Computed values

| formula | case | method | remark | core-level I 3d5/2 binding energy (from the Fermi level, calibrated to one measured line) [eV] |
|---|---|---|---|---|
| clean Si-Co-Si trilayer-terminated CoSi₂(111) | I atom (bonded to Co and Si of the surface) of reacted HfI4 (split into HfI3 (on Co and Si) and I (on Co and Si)), surface coverage 0.91 nm⁻² | r²SCAN ΔSCF on r²SCAN+rVV10 geometries | its lab check passed, but had no case like this; other products may be lower | 619.27 |